| compound | symmetry | case | method | remark | result | observed |
|---|---|---|---|---|---|---|
| FeSi | P6/mmm | on the lattice of FeGe | PBEsol+DMFT | - | calculated energy band gap 0.00 eV | FeSi (cubic): band gap = 0.06 eV (approximate, at or below 100 K; gap disappears on warming) |
| rock-salt GaTe | - | [111] axis strained uniaxially by -1% | WC | - | calculated energy band gap 0.00 eV | unstrained GaTe (layered, C2/m): band gap = 1.8 eV (0 K) |
| chromium gallium carbide (Cr2GaC) | #160 | - | r2SCAN | - | ρ_calc 7.090 g/cm3; avg. NN distance rNN 2.118 Å; cell length a 2.836 Å; unit-cell parameter c 18.74 Å; avg. NN distance at the Cr site (3 neighbors) 1.952 Å | Cr2GaC (P63/mmc): density = 6.81 g/cm³ (theoretical density from lattice parameters) |
| lead beryllium zinc selenide (PbBe2ZnSe4) | #6 | - | PBEsol | without LO-TO splitting | highest Γ-point phonon frequency 480 1/cm | - |